Calculated properties

crystal & case & functional & remark & result \\
\hline
an adlayer of atomic H on Al-terminated RuAl(100) & 1.07 nm² cell & RPBE//rev-vdW-DF2 & not checked against measurements; lies above a mixture of thinner and denser layers in rev-vdW-DF2 & average formation energy per adsorbate with respect to H$_2$ gas, 3.7 adsorbates/nm² -0.09 eV; average formation energy per adsorbate with respect to H$_2$ gas, 7.4 adsorbates/nm² -0.10 eV; average formation energy per adsorbate with respect to H$_2$ gas, 11.2 adsorbates/nm² -0.10 eV; average formation energy per adsorbate with respect to H$_2$ gas, 14.9 adsorbates/nm² -0.10 eV \\
SiCl2 adsorbed on Si-terminated ZrSi2(021) (axes c < a < b) & - & RPBE//rev-vdW-DF2 & the same calculation in rev-vdW-DF2 missed its lab check & adsorption energy, with more negative values meaning stronger binding -1.68 eV; E$_{form}$ (ref. HCl(g), SiH$_4$(g), H$_2$(g)) -1.77 eV \\